* diamond cubic Si [Fd-3m], Rh on Si's site, charge 0, spin 1/2, about C3v symmetry, nucleus: Si with 4 Si at 2.35 to 2.36 Å, 5.88 Å from the atom with the most spin, mean of 3 alike: DD-PBE0 on HSE06 geometries (remark: sensitive to the k-mesh) spin density integrated over the atom's Voronoi cell 0.011 electrons
* a free-standing (-101) film of 8 cation layers cut from monoclinic (P21/c) Hf0.5Zr0.5O2, Hf and Zr in alternate planes, with 1 HCl taken up on each face per 35 Å² cell: one-shot HSE06 on r2SCAN+rVV10 orbitals and geometries (remark: not checked against measurements; sensitive to the arrangement of H) ionisation energy change ΔIE from the bare film (bulk band-edge reference, two-face average) 1.41 eV
* otherwise H-covered 4H-SiC(11-20), reaction SiH2(g) → SiH2* (addition to dangling bonds; one Si atom bonds to the bare site) at a bare Si atom, adjacent C-H group, surface supercell of 1.07 nm²: r2SCAN+rVV10 d(Si-Si) of the new bond, product 2.35 Å
* amorphous Si3N4 with surface densities of 4.3 NH2 and 4.3 NH per nm², reaction N-H* + MoO2Cl2 → N-MoO2Cl* + HCl at a full inhibitor layer of dichlorodimethylsilane (bound by SiMe2Cl2 + H* → SiC2H6Cl* + HCl; 2.6 per nm²), less one molecule per cell,, 1.16 nm² surface unit cell, gas-phase pressure of 10 Pa: transition-state theory on optB88-vdW//r2SCAN+rVV10 (remark: not checked against measurements; from a constrained structure, not a true saddle; its edge-sharing tetrahedra may be unusually reactive; one patch of a glass that a learned potential made; the products lie above the transition state; the slab has a lower form; with estimated vibrations) Arrhenius activation energy of the reaction from the adsorbed state at 400 °C 0.72 eV, log10[k(400 °C)/s⁻¹] for the adsorbed precursor state reacting 7.8, log10 of the reaction probability at 400 °C -2.9
* α-quartz silica [P3_221, no. 154], P_Si–P_Si pair, charge state +1, total spin 1/2, approximate point group C1: r2SCAN on HSE06 geometries (remark: this charge is never the stable one) total spin population on the O atoms 0.44 electrons, total spin population on the P atoms 0.55 electrons, total spin population on the Si atoms 0.01 electrons
* r-TiO2 (rutile phase), (110) film coherently strained by -0.5% in plane, Imma space group: PBEsol (remark: not checked against measurements; its symmetry isn't settled; a negative frequency is imaginary) lowest zone-center optical phonon frequency of the 24-atom cell without LO-TO splitting -14 cm⁻¹, maximum optical phonon frequency at Γ (24-atom cell, LO–TO splitting neglected) 803 cm⁻¹
* single Re atom on freestanding 1H-MoS2 monolayer with an S divacancy formed by removing the top and bottom S atoms of one column: r2SCAN+rVV10 (remark: not checked against measurements; leaving the opening costs more) cross-layer diffusion barrier starting at the landing site 2.30 eV
* gas-phase dissociative ionization e⁻ + ZnEt(NHtBu) → ZnEt + NHtBu⁺ (rearranged) + 2 e⁻: PBE0-D3(BJ)//ωB97X-D3(BJ) (remark: not checked against measurements) thermodynamic energy threshold E_thr at 0 K 8.10 eV
* gas-phase dissociation GaMe2Br → GaMe2 + Br: r2SCAN-D4//ωB97X-D3(BJ) (remark: not checked against measurements) BDE(0 K) 4.13 eV
* amorphous In-Ga-Zn oxide (In:Ga:Zn = 4:1:1), O atom (neighbours Ga at 1.86 Å (which has 4 O), Ga at 1.99 Å (4 O), In at 2.05 Å (4 O); 2.4 Å from the defect) at an O vacancy holding two H (charge 0; as two H on metals; the missing O was bonded to 3 In and 1 Ga; nearest metals In at 2.2 Å, In at 2.2 Å, In at 2.2 Å, Ga at 2.3 Å and In at 3.1 Å): r2SCAN (remark: such values missed their lab check; a learned potential made the glass) ¹⁷O quadrupolar coupling constant C_Q 4.49 MHz, η_Q 0.27
* Ge(001)-2×1 with all other surface sites capped by H, band of the antisymmetric Si-H stretch of SiH3 bonded to Ge (4 modes per cell) at the reacting site after the step Si2H6(g) → SiH3* + SiH3* (at the two atoms of one dimer (bare Ge and bare Ge)), in-plane cell area of 2.6 nm²: r2SCAN+rVV10 (remark: the product may have lower forms) mean length of the bonds involved in the stretch 1.485 Å, longitudinal Cartesian force constant between the bonded atoms 16.7 eV/Å²
* elementary step *Al(N(CH3)2) → *Al + *N(CH3)2 on the Al termination of RuAl(100): RPBE//rev-vdW-DF2 (remark: this method puts whole depositions too far uphill) energy change of the surface reaction, each species adsorbed on its own 0.29 eV
* one Ne atom on free-standing monolayer h-BN with a four-atom hole (one N and its three neighbours) whose 6 rim atoms are replaced by O: HSE06-D3(BJ) on r2SCAN+rVV10 geometries (remark: r2SCAN+rVV10 missed its lab check on the few such cases measured) adsorption energy E_ads in the physisorbed state (negative when bound) -0.031 eV
* gas-phase reaction Ir(MeCp)(cod) → Ir(cod) + MeCp, cod: 1,5-cyclooctadiene: a collision-limit estimate on PBE0-D3(BJ) (remark: not checked against measurements) log₁₀ of the upper-bound high-pressure-limit rate coefficient in s⁻¹ at 200 °C -29.8, log₁₀ of the upper-bound high-pressure-limit rate coefficient in s⁻¹ at 300 °C -20.9, log₁₀ of the upper-bound high-pressure-limit rate coefficient in s⁻¹ at 400 °C -14.7
* reaction Ti(CH3CH(CH3)O)(NH)* → Ti(CH3CH(CH3)O)N* + H* on N/Ti-terminated TiN(100): optB88-vdW//rev-vdW-DF2 (remark: the same calculation in rev-vdW-DF2 missed its lab check; the barrier may be too low, as DFT didn't follow the whole path) activation energy (E_a) relative to the adsorbed reactant state 0.99 eV
* shorted MIM capacitor with a wurtzite Al0.67Sc0.33N(0001) dielectric and Al(111) electrodes, 8 cation planes thick, ordered alloy with zigzag chains of the rarer cation, fcc Al strained to fit the film, abrupt single-domain model, with 1 N added for each outermost cation at its top interface, polarized away from the top interface, planes counted from the interface that the polarization points away from: r2SCAN+rVV10 (remark: not checked against measurements; an electrode reconstructed) mean QTAIM charge of the cations in cation plane 1 2.24 e, mean QTAIM charge of the cations in cation plane 2 2.23 e, mean QTAIM charge of the cations in cation plane 3 2.23 e, mean QTAIM charge of the cations in cation plane 4 2.23 e, mean QTAIM charge of the cations in cation plane 5 2.23 e, mean QTAIM charge of the cations in cation plane 6 2.23 e
* Ir80C20 with an amorphous structure, liquid-quenched: PBEsol (remark: some light atoms bonded to each other; not fully relaxed; a learned potential made the glass) separation of the closest pair of C atoms 1.42 Å, minimum C–Ir nearest-neighbour separation 1.92 Å, separation of the closest pair of Ir atoms 2.46 Å
* fluorine-passivated β-Ga2O3(010) with 11.6 fluorine atoms per nm², ligand transfer F* + Si(CH3)4 → CH3* + SiF(CH3)3, which hands CH3 to a top Ga atom (originally bonded to 3 F and 2 O), surface area of 1.37 nm² per cell: ωB97M-V//r2SCAN+rVV10 (remark: not checked against measurements; the surface is metastable, as it has a lower form) energy of adsorption before the reaction step (negative if bound) -0.70 eV, reaction energy to the adsorbed products, referenced to the separated reactants, excluding desorption -1.51 eV, reaction energy from the separated reactants to the separated products, in the surface's lowest form found -0.64 eV
* Ce-substituted SnO2 (P42/mnm, Sn-site dopant fraction x = 4.17%, N_Ce = 1.1×10²¹ cm⁻³), neutral dopants arranged periodically, fixed undoped r2SCAN cell, without spin-orbit interaction: TASK on r2SCAN geometries (remark: not checked against measurements) number of free carriers per dopant atom in the host bands 0.00
* InAl7N8 [Cm, no. 8], Ru_Al center, ordered alloy, Wyckoff position 4b, coordinated by 4 N at an average distance of 1.90 Å: HSE06 E_ZPL (hole capture, initial charge 0) 2.45 eV, Franck–Condon shift for hole capture at charge 0 0.71 eV, mean phonon energy E_ph for capture of a hole by the 0 charge state 78 meV, HR factor S, lower limit (h⁺ capture, charge state 0) 9.1, classical NMP hole-capture barrier (initial charge state 0) 1.08 eV, PL peak position for radiative hole capture by the 0 charge state 1.74 eV
* amorphous In-Ga-Zn oxide (In:Ga:Zn = 1:2:1), O atom (neighbours Zn at 1.93 Å (which has 4 O), Zn at 1.94 Å (4 O), Zn at 2.01 Å (4 O), Ga at 2.02 Å (5 O)), defect-free, quenched sample 4, 1 eV broadening, energy scale calibrated to ZnO's measured peak: r2SCAN with a full core hole (remark: not checked against measurements; a learned potential made the glass) O K-edge XANES peak height (absolute cross section, peak 1 of 3) 1.14 Mb, O K-edge XANES peak height (absolute cross section, 2nd of 3 peaks) 0.98 Mb, O K-edge NEXAFS cross section at the 3rd of 3 maxima 0.56 Mb
* aluminum arsenide, C_As center: HSE06 d_NN(C–Al) at q = -1 2.04 Å, off-center displacement of C (charge state -1) 0.01 Å
* Hf0.5Zr0.5O2 in the polar orthorhombic Pca2_1 structure with Y replacing 6.25% and Gd replacing 6.25% of the cations, charge-balanced by vacancies on 3.12% of the O sites, stress-free, one Hf14Zr14Y2Gd2O62 SQS, monodomain, 1 = long axis, 3 = polarization direction with fluorite as the nonpolar reference: HSE06 (remark: not checked against measurements) d33 piezoelectric coefficient -0.5 pm/V, d31 piezoelectric coefficient 0.2 pm/V, d32 piezoelectric coefficient -2.7 pm/V, d15 piezoelectric coefficient 1.8 pm/V, d24 piezoelectric coefficient 8.4 pm/V, d33,f of a substrate-clamped film along the c axis -1.35 pm/V
* AlN(10-10), with one NH2 on each top Al and one H on each top N, band of the scissor of CH2 bonded to C and N (mixed with the antisymmetric deformation of CH3 bonded to C; antisymmetric deformation of CH3 bonded to N; 3 modes per cell) at the reacting site after the step N-H* + Hf(NEtMe)4 → N-Hf(NEtMe)3* + HNEtMe, 0.9 nm² cell: rev-vdW-DF2 (remark: not checked against measurements; the product may have lower forms) infrared intensity I_⊥ (per cell, field perpendicular to the surface plane) 0.6 km/mol